DFT results

According to PET-OMat-S (machine-learned potential), ordered In0.75Al0.25P0.5As0.5 (No. 8) (-2% biaxial strain in the (001) plane) has an energy relative to the unstrained cell of 6.798 meV/atom and a mean in-plane stress, positive in tension of -2.094 GPa.
According to WC, zinc-blende AsGa (No. 216) (-1% uniaxial strain along [001]) has an energy relative to the unstrained cell of 0.549 meV/atom and a uniaxial stress, positive in tension of -0.759 GPa.
At the PBEsol level, HfTiO4 (C2/m) (+1.5% uniaxial strain along [010]) shows an energy relative to the unstrained cell of 2.151 meV/atom and a uniaxial stress, positive in tension of 3.831 GPa.
According to PBEsol, Ge7Sn5 (No. 5) (+3% biaxial strain in the (010) plane) has an energy relative to the unstrained cell of 9.427 meV/atom and a mean in-plane stress, positive in tension of 2.093 GPa.
At the optB88-vdW level, Se (No. 152) (+1% uniaxial strain along [0001]) shows an energy relative to the unstrained cell of 0.494 meV/atom and a uniaxial stress, positive in tension of 0.584 GPa.
At the MACE-MPA-0 (machine-learned potential) level, HfO5W (No. 5) (+3.6% biaxial strain in the (100) plane) shows an energy relative to the unstrained cell of 22.07 meV/atom and a mean in-plane stress, positive in tension of 7.041 GPa.
At the revPBE level, KLaTe2 (No. 166) (+1% uniaxial strain along [1-100]) shows an energy relative to the unstrained cell of 0.427 meV/atom and a uniaxial stress, positive in tension of 0.341 GPa.
At the MACE-MPA-0+D3(BJ) (machine-learned potential) level, ZrSiS (P4/nmm) (+2.4% biaxial strain in the (001) plane, other dimensions held) shows an energy relative to the unstrained cell of 23.91 meV/atom and a mean in-plane stress, positive in tension of 9.280 GPa.
At the MACE-MPA-0 (machine-learned potential) level, AlGaO3 (No. 8) (+1.5% uniaxial strain along [001]) shows an energy relative to the unstrained cell of 1.731 meV/atom and a uniaxial stress, positive in tension of 3.570 GPa.
According to PET-MAD-S 1.6+D3(BJ) (machine-learned potential), ordered AlP0.75Sb0.25 (No. 160) (+2% uniaxial strain along [0001], other dimensions held) has an energy relative to the unstrained cell of 3.918 meV/atom and a uniaxial stress, positive in tension of 2.843 GPa.
According to GFN1-xTB (tight binding), WMoSe4 (Pmma) (+1% biaxial strain in the (001) plane, other dimensions held) has an energy relative to the unstrained cell of 1.479 meV/atom and a mean in-plane stress, positive in tension of 1.184 GPa.
At the PBE level, C (Fd-3m) (-0.5% biaxial strain in the (111) plane) shows an energy relative to the unstrained cell of 1.104 meV/atom and a mean in-plane stress, positive in tension of -6.279 GPa.